Simulation summary

Formula; Symmetry; Method; Result
LiBi3S5; C2/m; r2SCAN+rVV10; "density 6.13 g/cm³; energy above competing phases -2 meV/atom; cohesive energy 3.38 eV/atom"
V4SiC2; P63/mmc; r²SCAN; "density 5.54 g/cm³; energy above competing phases 86 meV/atom; cohesive energy 6.09 eV/atom; states at Fermi level 0.51 per eV per atom"
Mg2ZnBN3; P63/mmc; r²SCAN; "density 3.28 g/cm³; energy above competing phases 6 meV/atom; cohesive energy 4.50 eV/atom"
OsMnTi2; Fm-3m; r²SCAN; "density 10.02 g/cm³; energy above competing phases -2 meV/atom; cohesive energy 5.65 eV/atom; states at Fermi level 0.63 per eV per atom"